When gaseous AlH3(NHMe2) (name: (dimethylamine)trihydridoaluminium) is calculated with binary-encounter-Bethe (BEB) theory on G0W0 levels//ωB97X-D3(BJ) (remark: not checked against measurements), the total cross section for ionization by electron impact at 12 eV is 0.779 Å², the total cross section for ionization by electron impact at 15 eV is 2.30 Å², the total cross section for ionization by electron impact at 20 eV is 5.34 Å², the total cross section for ionization by electron impact at 30 eV is 9.51 Å², the total cross section for ionization by electron impact at 50 eV is 12.5 Å² and the total cross section for ionization by electron impact at 70 eV is 12.9 Å². When an O atom (neighbours Ga at 1.85 Å (which has 4 O), Ga at 1.89 Å (4 O), In at 2.09 Å (5 O)) in amorphous InGaZnO4 (cooled at 270 K/ps) (defect-free, quenched sample 6, 1 eV broadening, energy scale calibrated to ZnO's measured peak) is calculated with r2SCAN with half a core hole (remark: such values missed their lab check; a learned potential made the glass), the onset energy of the oxygen K-edge NEXAFS spectrum at the 0.25 Mb level is 532.43 eV, the O K-edge XAS centroid (528–548 eV) is 539.14 eV, the O K-edge NEXAFS peak position (1st of 4) is 535.1 eV, the energy of the 2nd of 4 peaks in the O K-edge XANES is 537.9 eV, the O K-edge XANES peak position (peak 3 of 4) is 542.0 eV and the E_peak (O K-edge XAS, peak 4 of 4) is 544.6 eV. We ran PBEsol ΔSCF on r2SCAN+rVV10 geometries on a Si atom (in H6NSi3; bonded to 2 H and N, and to N of the surface; Si-N 1.76 Å, Si-surface N 1.78 Å; one of 2 alike) of reacted trisilylamine (split into H6NSi3 (on N and Si) and 3 × H (on Si)) on adsorbate-free β-Si3N4(0001) (coverage 0.67 per nm²) (remark: its lab check passed, but had no case like this; the surface is metastable, as it has a lower form; other products may be lower) and found that its Si 2p3/2 core ionization energy (relative to the vacuum level of the surface with no adsorbate, calibrated using one experimental peak) is 107.33 eV and its Si 2p3/2 relative binding energy (substrate line set to zero) is 0.60 eV. When an O atom (bonded to 1 In and 2 Ga at 1.84 to 2.13 Å) in amorphous In-Ga oxide (In:Ga = 1:2) (defect-free, quenched sample 3) is calculated with DFT-r2SCAN (remark: such values missed their lab check; a learned potential made the glass), the C_Q(¹⁷O) is 5.54 MHz and the quadrupolar asymmetry is 0.49. We ran RPBE on rescaled r2SCAN geometries on an excess nitrogen atom in a-Ru70Ta30 (mean over cells, most stable site half filled in equilibrium with ideal N2 gas) (remark: not checked against measurements; the glass itself settled at a site, which makes this unsure; a most stable site has a host atom moved to another place, and a lower one may have been missed; a learned potential made the glass) and found that its log10 of the gas pressure in bar at 25 °C is -11.8, its log10 of the gas pressure in bar at 100 °C is -7.6 and its log10 of the gas pressure in bar at 400 °C is -0.3. When Ge substituting for Si adjacent to B substituting for Si in low quartz (O2Si) (net spin 1 μB at charge -2 and 0 μB at charge -3, in a metastable form at charge -3) is calculated with DFT-HSE06 (remark: one charge is never the lowest (negative U); the pair isn't bound at some charges; an unsure charge correction; one vibration describes it poorly; such barriers missed their lab check, and real ones can be far lower), the classical activation energy for electron capture at charge -2, from the CC diagram is 0.48 eV and the Marcus-theory energy barrier to electron capture, initial charge -2 is 0.22 eV. We ran r2SCAN on HSE06 geometries on Pt substituting for In in cubic InP [F-43m, no. 216] (charge +1, spin 1, about Cs symmetry, nucleus: In with 4 P at 2.55 to 2.60 Å, 4.13 Å from the atom with the most spin, mean of 2 alike) (remark: the ground state is unsure) and found that its net unpaired spin inside the atomic Voronoi polyhedron is 0.024 electrons. We ran r2SCAN+rVV10 with HSE06 band edges on a N interstitial defect in CdI2-type HfS2 (remark: a lower state may be missing; a charge may not be stable) and found that its (0/+) level relative to the valence band maximum is 0.21 eV, its (0/+) level's depth below the conduction band minimum is 1.64 eV, its (-/0) level relative to the valence band maximum is 0.38 eV and its (-/0) level's depth below the conduction band minimum is 1.47 eV.